When CaI$_{2}$ (calcium diiodide) in No. 164 is calculated with rev-vdW-DF2, the density is 4.08 g/cc and the decomposition energy (negative if stable) is -652 meV atom⁻¹. In the lab, it shows a density of 3.956 g/cm³.

When Th$_{2}$KN$_{3}$ in No. 164 is calculated with r2SCAN+rVV10, the density is 7.98 g/cc, the decomposition energy (negative if stable) is 2 meV atom⁻¹ and the cohesive energy is 6.16 eV per atom.